{"compound": "orthorhombic La₂CoO₄", "method": "HSE06 hybrid DFT", "net magnetization [μ_B/atom]": 0.00}
{"compound": "PdIn₂₄As₇Se₄₈", "space_group": "P1", "method": "r2SCAN+rVV10", "remark": "the magnetic order is undecided", "net magnetization [μ_B/atom]": 0.01}
{"compound": "La-Pr-Ni-Bi compound LaPr₇Ni₈Bi₈", "space_group": "F4̄3m", "method": "HSE06 hybrid DFT", "remark": "4f moments left out", "net magnetization [μ_B/atom]": 0.00}
{"compound": "NbCoSi", "space_group": "Pnma", "method": "r2SCAN+rVV10", "net magnetization [μ_B/atom]": 0.00}